First-principles data

r2SCAN run on non-crystalline In–Ga–Zn oxide with [In]:[Ga]:[Zn] = 3:1:2, O atom (bonded to 1 In, 1 Ga and 1 Zn; 3.32 Å from the defect) at interstitial H (charge -1; as a hydroxyl; nearest metals Ga at 2.3 Å, Zn at 2.5 Å, In at 2.6 Å, In at 2.8 Å and Zn at 2.8 Å) (remark: not checked against measurements; a learned potential made the glass; it may ionize in a larger cell; metals trap two of the electrons, and in HSE06 such forms are almost never as stable as charge +1; without the cell's charged background, about 0.2 eV higher per unit of positive charge; with the core hole its sign may differ) finished: initial-state ΔBE(O 1s) vs. the O mean in the defect-free film = -0.20 eV, O 1s binding energy shift without final-state effects, relative to the same atom in the absence of the defect = 0.08 eV
r2SCAN ΔSCF on r2SCAN+rVV10 geometries run on bare monoclinic HfO2(001), Si atom (in H7NSi3; bonded to 3 H and N) of reacted trisilylamine (split into H8NSi3 (on Hf and O) and H (on Hf)), coverage 0.95 per nm² (remark: not checked against measurements; the surface is metastable, as it has a lower form; other products may be lower) finished: Si 2p3/2 core-electron binding energy shift (ΔCEBE) relative to Si attached to 3 H and N in an isolated SiH3(NSi2H6) molecule = -0.79 eV, ground-state (initial-state) contribution to the Si 2p3/2 CLS relative to Si bonded to 3 H and N in gas-phase SiH3(NSi2H6) = 0.24 eV, ΔBE_final(Si 2p3/2) vs. gas-phase SiH3(NSi2H6), Si with 3 H and N neighbours = -1.03 eV
rev-vdW-DF2 run on Si(111), with one OH on each top Si atom, ordered monolayer of the silanetriol C18H40O3Si (O-H* + R-Si(OH)3 → O-Si(OH)2R* + H2O, R = octadecyl), packing density 3.91 molecules/nm², 2 per supercell (remark: this kind of calculation missed its lab check; such changes were mostly too negative; the silanes aren't cross-linked) finished: work function change upon coating (vacuum level shift, no band bending) = 0.17 eV
LAK on r2SCAN geometries run on non-crystalline In–Ga–Zn oxide with [In]:[Ga]:[Zn] = 1:3:2, Zn atom (bonded to 4 O; 3.68 Å from the defect) at interstitial H (charge -1; as H on metal; nearest metals Ga at 1.6 Å, Zn at 2.3 Å, Zn at 2.4 Å, Ga at 2.7 Å and Zn at 3.1 Å) (remark: such values missed their lab check; a learned potential made the glass; usually not the lowest form at this charge) finished: electric quadrupole interaction constant C_Q(⁶⁷Zn) = 27.7 MHz
HSE06 run on magnesium substituting for aluminum near the interface of amorphous Al2O3 on amorphous InGaZnO4, interface 2, depth 0.5 Å into a-Al2O3, 4 oxygen neighbors (remark: one site in one model; a metastable level; not converged with the cell's size; this method missed its lab check; includes rebonding) finished: E − EV of amorphous InGaZnO4 for the vertical 0 → -1 transition = 3.10 eV, relaxation energy after the vertical transition from charge 0 to -1 = 1.94 eV, mass-weighted structural difference between the equilibrium geometries in charge states 0 and -1 = 13.3 amu^½ Å
DD-PBE0 on HSE06 geometries run on IGZO (P2/m, No. 10), W dopant on an In site, Ga and Zn ordered in rows, charge +2, spin 1/2, on the In site with 6 O at a mean 2.19 Å, about Ci symmetry, nucleus: Zn with 4 O at 1.96 to 2.06 Å, 3.58 Å from the atom with the most spin, mean of 2 alike (remark: sensitive to the k-mesh) finished: CQ(⁶⁷Zn) = 10.1 MHz, spin density integrated over the atom's Voronoi cell = 0.002 electrons
PBEsol on r2SCAN geometries run on interstitial Co in amorphous La2Hf2O7, in charge state -1, EF = (E_VBM + E_CBM)/2, averaged over the most favourable site per cell (remark: not checked against measurements; a learned potential made the glass) finished: formation energy in the Co-rich limit (bulk Co reference) = 3.10 eV, solution energy relative to a free cobalt atom = -2.72 eV
HSE06 run on gallium nitride, Os dopant on a Ga site, charge 0, spin 1/2, about Cs symmetry, nucleus: Ga with 4 N at 1.93 to 1.95 Å, 3.13 Å from the atom with the most spin, mean of 2 alike (remark: the isotropic part lacks core polarization) finished: ⁶⁹Ga isotropic hyperfine coupling = -36.5 MHz, anisotropic part (A∥ − a_iso)/2 of the ⁶⁹Ga hyperfine interaction = 3.03 MHz